First-principles data

| compound | symmetry | system | functional | remark | result |
|---|---|---|---|---|---|
| N3≡Si• dangling bond near the Si3N4/GaN polar-face interfaces | - | 1.0 Å into the amorphous Si3N4 from interface 2, the N face, (000-1), of GaN against Si3N4, total charge 0, reaction: Si-H → bare Si + H on a nearby anion | HISS | one path at one site in one model; the bonds that change differ from those named; not checked against measurements | forward barrier 2.10 eV; reverse barrier 0.78 eV; reaction energy (final less initial state) 1.32 eV |
| methylated amorphous SiO2 with 2.8 Si-CH3/nm² and 1.4 OH/nm² (model of SiOCH) | - | reaction [C2H3O2]* + Ru(tmm)(CO)3 → [C2H3O2]Ru(tmm)(CO)2* + CO (Ru(tmm)(CO)3 = tricarbonyl(trimethylenemethane)ruthenium) at a full inhibitor layer of acetic acid (bound by AcOH + OH* → C2H3O2* + H2O; 0.7 per nm²), simulation cell cross-section 1.45 nm² | r2SCAN+rVV10 | not checked against measurements; an unconfirmed saddle; one patch of a glass that a learned potential made; the slab may have a lower form | transition-state energy (relative to the separated reactants) 1.58 eV; activation barrier (from the adsorbed state) 2.11 eV |
| wurtzite-type ZnO(10-10), clean surface | - | reaction Zn* + 2 HCl(g) + 2 CH3CN(g) → Zn vacancy holding 2 H + ZnCl2(CH3CN)2(g) at a top Zn atom (originally bonded to 3 O), 1.34 nm^2 surface supercell | rev-vdW-DF2//r2SCAN+rVV10 | not checked against measurements | overall reaction energy per atom removed -2.20 eV |
| aqueous cleavage of the Si-Cl bond of Si(OSiH3)3-Cl (a cluster model of SiO2 with leftover Cl) by water (helped by HF) | - | 1 M etchant, 3 more waters treated explicitly, direct channel with no intermediate adduct, distinct from the lowest-lying path found | PBE0-D3(BJ)/SMD//B3LYP-D4 | this method missed its lab check | Gibbs energy barrier at 25 °C (largest rise from the reactants or any minimum reached first) 65.7 kJ/mol |
| Mo atom occupying an Ta site in amorphous Ir45Ta55 | - | avg. over sites | RPBE on r2SCAN geometries | the same calculation in r2SCAN missed its lab check; a learned potential made the glass; only 2 sites gave a value; sites were chosen for an easy hop of the host's atom | activation energy of the vacancy hop relative to Ta's own (barrier difference less binding) 0.83 eV |
| amorphous form of In2O3 | - | In atom (bonded to 6 O at 2.06 to 2.51 Å), defect-free quenched configuration #3 | HSE06 on r2SCAN geometries | such values missed their lab check, which had only other elements; a learned potential made the glass | quadrupole coupling C_Q of ¹¹⁵In 272 MHz |
| bare Cu(111) | - | reaction Ru(tmm)(CO)3 → Ru(CO)3* + tmm* (Ru(tmm)(CO)3 = tricarbonyl(trimethylenemethane)ruthenium) at a full inhibitor layer of hexanethiol (bound by HexSH → C6H13S* + ½ H2; 6.1 per nm²), less one molecule per cell,, 1.48 nm² cell, gas at 10 Pa | transition-state theory on rev-vdW-DF2//r2SCAN+rVV10 | not checked against measurements; a surface atom is drawn up, over an unknown barrier; from a constrained structure, not a true saddle; the final products' energy is unknown; with estimated vibrations | log10 of the net rate per site in s⁻¹, ignoring competing reactions (150 °C) -45.0; log10 of the net rate per site in s⁻¹, ignoring competing reactions (250 °C) -36.5; log10 of the net rate per site in s⁻¹, ignoring competing reactions (350 °C) -30.7 |
| H adatom on a freestanding 2H-WS2 monolayer | - | - | DFT-HSE06 | such sites, shapes and spins missed their lab check | net spin moment (charge +1) 0.0 μB; distance from the H atom to its nearest neighbour, S (charge +1) 1.35 Å; height of the H atom above the sheet's outer atomic plane (charge +1) 1.25 Å; Bader charge of the H atom (charge +1) 0.11 e; net spin moment (charge 0) 1 μB; distance from the H atom to its nearest neighbour, S (charge 0) 1.40 Å |
| BuNH2 adsorbed on TiN(111), with a full layer of O in the places of the next N | - | undissociated, 1.08 molecules/nm² | r2SCAN+rVV10 | an idealized termination; a bond of the surface opens | deformation energy of the surface 1.40 eV; deformation energy of the adsorbate 0.09 eV; interaction energy of the deformed adsorbate and surface -2.62 eV; nonlocal dispersion term of the adsorption energy -0.32 eV |
| Mo(110), with half a layer of O in threefold hollows (2×1) | - | O atom (bonded to C, and to Mo of the surface) of intact adsorbed tricarbonyl(1,3-cyclohexadiene)ruthenium, coverage 0.89 per nm² | r2SCAN ΔSCF on r2SCAN+rVV10 geometries | not checked against measurements; at best metastable, as a reacted form is lower | core-level O 1s binding-energy shift (relative to O bonded to C in gaseous Ru(chd)(CO)3, after adding the adsorbate-free surface's work function) -2.81 eV; initial-state part of the O 1s shift (relative to O bonded to C in gaseous Ru(chd)(CO)3, after adding the adsorbate-free surface's work function) 0.29 eV; final-state (screening) part of the O 1s shift (relative to O bonded to C in gaseous Ru(chd)(CO)3, after adding the adsorbate-free surface's work function) -3.10 eV |
| hydroxylated monoclinic HfO2(-111), with 2.3 terminal OH and 2.3 bridging OH per nm² | - | surface Hf atom (bonded to 6 O, and to C of the adsorbate; 1.6 Å below the adsorbate-free surface's top heavy atom) beside intact adsorbed RuCp2, coverage 0.76 per nm² | r2SCAN ΔSCF on r2SCAN+rVV10 geometries | its lab check passed, but had no case like this; less sure for a transition metal in a compound | initial-state part of the Hf 4f7/2 shift (relative to the substrate's own line) 0.24 eV |
| amorphous Al2O3 film surface with an areal OH density of 7.2/nm² | - | reaction O-[C4H12NSi]* + WF6 → O-WF5* + [C4H12NSi]F at a full inhibitor layer of bis(dimethylamino)dimethylsilane (bound by SiMe2(NMe2)2 + H* → SiC4H12N* + C2H7N; 1.8 per nm²), less one molecule per cell,, simulation cell cross-section 1.11 nm² | rev-vdW-DF2//r2SCAN+rVV10 | not checked against measurements; one patch of a glass that a learned potential made; other bonds change too; the slab has a lower form | reaction energy (from the separated reactants to the adsorbed products) -1.08 eV; reaction energy (from the separated reactants to the separated products) -0.57 eV |
| CuAl2 | I4/mcm | C migration by the interstitial mechanism, at the highest saddle for diffusion in three dimensions, C next to 2 Al and 2 Cu | DFT-r2SCAN | - | shortest C-Al distance 1.90 Å; shortest C-Cu distance 2.07 Å; distance of C from the nearest ideal Al site 1.43 Å; length of C's hop 2.30 Å |
| loss of one H atom from adsorbed CH4 to the W(110) surface, leaving CH3* and H* | - | - | rev-vdW-DF2 | - | C-H distance in the transition state (breaking bond) 1.50 Å; magnitude of the transition state's imaginary frequency (rigid slab) 1085 cm-1; net Bader charge on the adsorbate in the transition state -0.34 e; zero-point correction to the forward barrier -0.13 eV |
| monoclinic (P21/c) ZrO2 with Al on 6.25% of the cation sites and F on 3.12% of the anion sites | - | stress-free, one quasi-random Zr30Al2O62F2 cell | DFT-r2SCAN | - | mean static permittivity (at fixed strain) 20.1; lowest principal static permittivity (at fixed strain) 16.4; middle principal static permittivity (at fixed strain) 21.1; highest principal static permittivity (at fixed strain) 22.7 |
| gaseous LaCl3(CO) | - | - | PBE0-D3(BJ) | - | dipole moment 0.97 D; HOMO energy -8.76 eV; calculated HOMO-LUMO gap 6.28 eV; zero-point energy 24.4 kJ/mol; standard entropy at 298 K 423 J/(mol K); harmonic wavenumber of the strongest infrared band 318 cm-1 |
| In-Ga-Zn oxide (amorphous, 5:1:3 metal atomic ratio) | - | Zn atom (neighbours O at 1.89, 1.94, 1.99 and 2.02 Å; nearest metal Ga at 3.05 Å; 3.98 Å from the defect) at an O vacancy (charge +2; the missing O was bonded to 3 In and 1 Zn; nearest metals Zn at 2.1 Å, In at 2.5 Å, In at 2.8 Å, In at 2.9 Å and Zn at 3.2 Å) | DFT-r2SCAN | not checked against measurements; a learned potential made the glass; includes a lasting rearrangement of the glass; without the cell's charged background, about 0.2 eV higher per unit of positive charge; with the core hole its sign may differ | initial-state Zn 1s binding-energy shift (relative to its element's mean in the defect-free film) -0.02 eV; initial-state Zn 1s binding-energy shift (relative to the same atom without the defect) -0.32 eV |
| decomposition of adsorbed CCHCHCHCCHCHC to adsorbed CHCHCHC and adsorbed CCHCHC on Rh(111) with 3.0 preadsorbed I atoms per nm² | - | cell cross-section 1.01 nm^2 | rev-vdW-DF2 | this method missed its lab check on clean surfaces' barriers | activation barrier from the adsorbed reactant 1.15 eV; reverse activation barrier from the separately adsorbed products 1.32 eV; energy of the transition state less that on the clean surface, both relative to the gas 0.60 eV |
| the Σ13 (431)[-111] symmetric tilt grain boundary in rock-salt MgO | - | - | DFT-HSE06 | not checked against measurements | grain boundary energy 2.416 J/m² |
| amorphous InGaZnO4 with a low mass density of 4.75 g cm⁻³ | - | O atom (neighbours Ga at 1.82 Å (which has 4 O), In at 2.09 Å (4 O), In at 2.13 Å (3 O); 3.35 Å from the defect) at an O vacancy holding one H (charge -1; as H on metal; the missing O was bonded to 1 In, 1 Ga and 1 Zn; nearest metals In at 2.0 Å, Zn at 2.0 Å, Ga at 2.0 Å, Ga at 3.0 Å and Zn at 3.7 Å) | DFT-r2SCAN | such values missed their lab check; a learned potential made the glass; it may ionize in a larger cell; metals trap two of the electrons, and in HSE06 such forms are almost never as stable as charge +1 | quadrupole coupling C_Q of ¹⁷O 4.11 MHz; field-gradient asymmetry η 0.40 |
| amorphous indium gallium oxide with an atomic In:Ga ratio of 2:1 | - | O atom (bonded to 2 In and 2 Ga; 3.14 Å from the defect) at an O vacancy (charge 0; the missing O was bonded to 2 In and 1 Ga; nearest metals In at 1.5 Å, In at 1.8 Å, Ga at 1.9 Å, Ga at 3.5 Å and In at 3.6 Å) | DFT-r2SCAN | not checked against measurements; a learned potential made the glass; with the core hole its sign may differ | initial-state O 1s binding-energy shift (relative to its element's mean in the defect-free film) -0.47 eV; initial-state O 1s binding-energy shift (relative to the same atom without the defect) 0.04 eV |
| gaseous methoxo(methyl)bis(methylcyclopentadienyl)hafnium (Hf(MeCp)2Me(OMe)) | - | Hf atom (bonded to O and 11 C), isolated molecule | r2SCAN on r2SCAN+rVV10 geometries | - | Bader charge of Hf (ground state) 2.21 e; Bader charge of Hf (with the core hole, counting its charge) 2.12 e |
| C in place of N at the 180° domain wall on (21-30) in wurtzite AlN | - | an IDB* with a kink every 2½ cells, whose step moves those kinks, charge -1, one defect per 123 Å² of wall | PBEsol on r2SCAN+rVV10 geometries | not checked against measurements | barrier for the same area of wall without the defect 1.397 eV |
| reaction Ru(acac)2(CO)2(g) + 3 O2(g) → Ru(s) + 12 CO(g) + 7 H2(g) | - | acac: acetylacetonate | rev-vdW-DF2 | this method missed its lab check, putting depositions too far uphill | electronic reaction energy 4.06 eV; reaction free energy with each gas at 1 bar (200 °C) -8.33 eV; reaction free energy with each gas at 1 bar (300 °C) -10.48 eV; reaction free energy with each gas at 1 bar (400 °C) -12.63 eV |
| In-Ga-Zn oxide (amorphous, 4:1:1 metal atomic ratio) | - | O atom (bonded to 3 In and 1 Ga at 1.85 to 2.54 Å), defect-free quenched configuration #1 | DFT-r2SCAN | such values missed their lab check; a learned potential made the glass | quadrupole coupling C_Q of ¹⁷O -2.19 MHz; field-gradient asymmetry η 0.67 |
| a stack of MoSe2, MoSe2 and WSe2 (bottom to top) in AbA CaC BcB stacking | - | sites lettered from the bottom, anions in capitals, strained to a common lattice | DFT (LDA) | not checked against measurements | lattice constant 3.247 Å; electrostatic potential step (vacuum above minus below) 182.7 mV; out-of-plane 2D polarization (positive upward) 1.618 pC/m |
| BF3 adsorbed on Cl-terminated Si(100)-(2×1) with one Cl per dimer atom | - | undissociated, 0.85 molecules/nm² | r2SCAN+rVV10 | - | net Bader charge on the adsorbate -0.02 e; vacuum level shift on adsorption 0.05 eV |
| W/o-Hf0.5Zr0.5O2/W stack in short circuit ((001)-oriented Pca2_1 film, (110)-oriented metal) | - | 8 cation planes thick, ordered alloy, bcc W strained to fit the film, single domain, polarization counted from cubic fluorite, with Si in place of all the outermost cations at its top interface | RPBE on r2SCAN+rVV10 geometries | not checked against measurements; an interface reacted | difference between the polarities in the two interfaces' mean electron barrier (polarized up minus down) -0.45 eV; energy difference between the polarities (polarized up minus down) 0.29 J/m² |
| HCl adsorbed on Si-terminated TaSi2(10-12) | - | - | optB88-vdW//rev-vdW-DF2 | the same calculation in rev-vdW-DF2 missed its lab check | adsorption energy (negative if bound) -0.28 eV |
| Pb atom occupying the B lattice site of a freestanding h-BN single layer | - | - | DFT-HSE06 | the conduction band edge is a weakly bound state; a charge is only barely stable; such values missed their lab check | transition level below conduction band (+1/0) 5.66 eV |
| wurtzite GaN | P63mc | Na on Ga's site, charge -1, spin 1/2, about Cs symmetry, nucleus: Na with 4 N at 2.19 to 2.26 Å, part of the defect, 2.26 Å from the atom with the most spin | DD-PBE0 on HSE06 geometries | the isotropic part lacks core polarization | isotropic ²³Na hyperfine coupling a -14.5 MHz; axial ²³Na hyperfine coupling b (A∥ = a + 2b) 10.6 MHz |
| gas-phase reaction HfCp2Cl2 + C6H5OH → Hf(OC6H5)Cp2Cl + HCl | - | second reactant: a molecular model of a phenolic hydroxyl; surface modeled: an oxidised carbon mask, or a resist | ωB97M-V//ωB97X-D3(BJ) | - | Eckart tunneling factor at the highest transition state (100 °C) 1; Eckart tunneling factor at the highest transition state (200 °C) 1; Eckart tunneling factor at the highest transition state (300 °C) 1; Eckart tunneling factor at the highest transition state (400 °C) 1 |